Simulation summary

Formula & System & Functional & Remark & Result \\
\hline
a C dangling bond (backed by three Si) near the interface of SiO2 on 4H-SiC(11-20) & 0.9 Å into the 4H-SiC from interface 1 & HISS & one site in one model; the same calculation in HSE06 failed its lab check & E$_{t}$ − E$_{v}$ (0/-1), 4H-SiC 2.33 eV \\
Si dangling bond (backed by three C) with N in place of the Si near the interface of Al2O3 on 4H-SiC(0001) & 0.9 Å from the Al$_{2}$O$_{3}$/4H-SiC(0001) Si-face interface (interface 1), on the 4H-SiC side & TASK & one site in one model; a metastable level in HSE06; the same calculation in HSE06 missed its lab check & E$_{t}$ − E$_{v}$ (0/-1), 4H-SiC 2.52 eV; E$_{t}$ − E$_{v}$ (-1/-2), 4H-SiC 2.59 eV \\